Simulation summary

| crystal | symmetry | system | method | remark | net spin within the atom's Voronoi cell [electrons] |
|---|---|---|---|---|---|
| 4H-SiC | P63mc | C on Si's site next to Ti on Si's site, 4H polytype, charge -1, spin 1/2, on the quasi-cubic site of Si and the quasi-cubic site of Si, about C1 symmetry, nucleus: Si with 4 C at 1.84 to 1.91 Å, 3.01 Å from the atom with the most spin | PBEsol on HSE06 geometries | - | 0.015 |
| monoclinic HfO₂ | - | Al_Hf-Cuᵢ complex, charge -1, spin 1/2, about C1 symmetry, nucleus: Cu with 2 O at 1.92 to 1.95 Å, 1 Al at 2.53 Å and 3 Hf at 2.60 to 2.84 Å, part of the defect and with the most spin | PBEsol on HSE06 geometries | this charge is never the stable one | 0.247 |